According to hybrid DFT (HSE06), AlB₂PAs₂ [Imm2] (+1.2% [010] uniaxial strain) has a calculated bandgap energy of 1.3 eV.

According to AM05, ordered CaS₀.₇₅Se₀.₂₅ [Pm3̄m] has a calculated bandgap energy of 2.2 eV.

At the r²SCAN+SOC level, titanium tin telluride (TiSnTe₄) [P3m1] (-0.75% isotropic strain within the (0001) plane) shows a calculated bandgap energy of 0.0 eV.

At the HSEsol level, the Sc-V-Ru compound ScV₃Ru₄ [P4/mmm] shows a calculated bandgap energy of 0.0 eV.